wurtzite GaN [P63mc], vacancy of Ga next to interstitial H, charge 0, spin 1, about Cs symmetry, nucleus: Ga with 4 N at 1.93 to 1.95 Å, 1.93 Å from the atom with the most spin, mean of 2 alike, the higher in isotropic coupling's size of 2 such
functional: DD-PBE0 on HSE06 geometries
⁶⁹Ga quadrupole coupling constant: 11.1 MHz
N↑ − N↓ in the atom's Voronoi cell: -0.004 electrons

monoclinic gallium oxide, F–vacancy complex (F_O–V_Ga), charge +1, spin 3/2, on the Ga site with 4 O at a mean 1.84 Å and the O site with 3 Ga at a mean 1.91 Å, about Cs symmetry, nucleus: Ga with 6 O at 1.91 to 2.12 Å, 4.51 Å from the atom with the most spin
functional: r2SCAN on HSE06 geometries
remark: the ground state is unsure
⁶⁹Ga quadrupole coupling constant: 12.5 MHz
N↑ − N↓ in the atom's Voronoi cell: -0.007 electrons

IGZO [P2/m], N–N complex (N_O–N_O), Ga and Zn ordered in rows, charge +3, spin 1/2, on the O site with 2 Ga and 2 Zn at a mean 1.99 Å and the O site with 1 Ga and 3 In at a mean 2.15 Å, about Cs symmetry, nucleus: Ga with 3 O at 1.80 to 1.83 Å and 1 N at 1.98 Å, 2.47 Å from the atom with the most spin
functional: HSE06
remark: the sign means little, as η is near 1
⁶⁹Ga quadrupole coupling constant: 42.5 MHz
nuclear quadrupole coupling asymmetry η: 0.92